Simulation summary

SevenNet-0 (machine-learned potential) predicts that monoclinic Cu5Au5Sn2 (space group P2_1, monoclinic) (2/2 SL) has an E_form of -0.01 eV/atom.

r2SCAN meta-GGA predicts that SrCaIr2O6 (space group C2/m) (2 + 2 superlattice) has an E_form of -1.87 eV/atom.

r2SCAN meta-GGA predicts that monoclinic ordered Hf2In0.5Ga0.5 (space group C2/m, monoclinic) has an E_form of -0.28 eV/atom.

DFT-LDA gives orthorhombic ZrVCN (space group Pmma, orthorhombic) (remark: doubtful: it includes the strain energy of another functional's geometry) an E_form of -1.06 eV/atom.